First-principles data

PET-MAD-S 1.6+D3(BJ) (machine-learned potential) run on Mg2CdTe3 [No. 36] (remark: without LO-TO splitting) finished: highest Γ-point phonon frequency = 274 cm^-1
DFT-HSE06 run on GaAl2B2N5 [Cm] finished: calculated energy gap = 4.3 eV